DFT results

With DFT-LDA, we obtain for HfAgGa (space group P-6m2) an average DOS within approximately ±0.4 eV of the Fermi level of 0.550 states/eV per atom.
With r²SCAN, we obtain for Sc2MoGa3 (space group R-3m) an average DOS within approximately ±0.4 eV of the Fermi level of 0.623 states/eV per atom and a maximum zone-centre phonon frequency ω_max of the modelled cell of 322.1 cm-1.
Calculations on Y4ZrTiZn6 (space group C2/m) with r²SCAN (remark: doubtful: two programs disagree under PBEsol) yield an average DOS within approximately ±0.4 eV of the Fermi level of 0.636 states/eV per atom and a maximum spin magnetic moment on a single atom of 1.538 Bohr magnetons.
Calculations on SnSi7C2Ge6 (space group Imm2) with SG4 yield an average DOS within approximately ±0.4 eV of the Fermi level of 0.227 states/eV per atom.
Calculations on TiTa2V3N6 (space group P3m1) (lattice fixed to that of TiTa2Nb3N6) with optB88-vdW yield an average DOS within approximately ±0.4 eV of the Fermi level of 0.362 states/eV per atom, a spin polarization near E_F of -9.81 % and a maximum spin magnetic moment on a single atom of 0.505 Bohr magnetons.
With rev-vdW-DF2, we obtain for La2W4PbSiGe2C2 (space group I4mm) an average DOS within approximately ±0.4 eV of the Fermi level of 0.508 states/eV per atom and a La2W4SiGe3C2–La2W4Pb3SiC2 mixing energy (I4mm endmembers as reference) of 1.835 meV per atom.
With DFT-LDA, we obtain for InVSe2 (space group P-6m2) an average DOS within approximately ±0.4 eV of the Fermi level of 0.501 states/eV per atom.
Calculations on L11 PdAg (space group R-3m) with BLYP yield an average DOS within approximately ±0.4 eV of the Fermi level of 0.494 states/eV per atom.